First-principles data

Formula; Space group; Case; Functional; Remark; Surface energy per unit area [J m⁻²]
monoclinic InGa₄As₄Sb; Cm; (010)-oriented surface, 8.2 Å slab; r²SCAN+SOC; doubtful: it includes the strain energy of another functional's geometry; 0.6
tetragonal PdAu₈; I4/mmm; (110)-oriented surface, 12.2 Å slab; HSE06 hybrid DFT; doubtful: it includes the strain energy of another functional's geometry; 1.0
tetragonal neptunium tetrachloride; I4₁/amd; (110)-oriented surface, 11.6 Å slab; DFT (PBEsol); -; 0.1
tetragonal Ba₄CaZn; P4/mmm; (110)-oriented surface, 8.7 Å slab; r2SCAN meta-GGA; -; 0.4
Ba7Sr4Ca; P-3m1; (10-10) surface, 11.7 Å film; DFT-LDA; doubtful: it includes the strain energy of another functional's geometry; 0.6
Ba2ZnNAs; P21/m; (010) surface, 4.1 Å film; BEEF-vdW; doubtful: it includes the strain energy of another functional's geometry; 0.5
cubic AuInSb; F4̄3m; (110)-oriented surface, 11.8 Å slab; HSE06 hybrid DFT; doubtful: it includes the strain energy of another functional's geometry; 0.4
tetragonal RuRh₄Al₅; P4/mmm; (110)-oriented surface, 4.2 Å slab; BEEF-vdW; doubtful: it includes the strain energy of another functional's geometry; 2.2
tetragonal MgHfIr₂; P4/mmm; (110)-oriented surface, 11.4 Å slab; DFT-LDA; doubtful: it includes the strain energy of another functional's geometry; 2.6
Ca4Ga2Al; R-3m; (10-11) surface, 8.7 Å film; r2SCAN meta-GGA; -; 0.9
rhombohedral ScCu₄P₂; R3̄m; (112̄0)-oriented surface, 9.8 Å slab; r2SCAN meta-GGA; -; 1.2
TiFe2Si; Fm-3m; (110) surface, 6.0 Å film; DFT (PBEsol); doubtful; 2.9
triclinic Ti₅Mo; P1̄; (001)-oriented surface, 13.2 Å slab; MACE-MPA-0 (machine-learned potential); -; 1.7
tetragonal copper aluminum diselenide; P4₂/m; (101)-oriented surface, 12.5 Å slab; r²SCAN+D3(BJ); -; 0.5
cubic PdAsS; P2₁3; (001)-oriented surface, 5.9 Å slab; MACE-MPA-0 (machine-learned potential); -; 0.4
monoclinic Ca₂RhF₈; C2/m; (001)-oriented surface, 4.2 Å slab; r2SCAN meta-GGA; -; 0.4